Simulation summary

With harmonic transition-state theory on RPBE//rev-vdW-DF2, we obtain for the reaction Ir(Me-amd)(CO)* → Ir(CO)* + Me-amd* on Al/Ir-terminated IrAl(110) (Me-amd: N,N'-dimethylacetamidinate) a log₁₀ of the forward rate constant kf (s⁻¹) at 200 °C of 8.1, a log₁₀ of the forward rate constant kf (s⁻¹) at 300 °C of 9.0, a log₁₀ of the forward rate constant kf (s⁻¹) at 400 °C of 9.6 and a log10 kb (s⁻¹ per site, unit coverages) at 300 °C of 10.1.